First-principles data

r2SCAN+rVV10 run on Ta2WS6 [C2/m] finished: D(EF) = 0.29 per eV per atom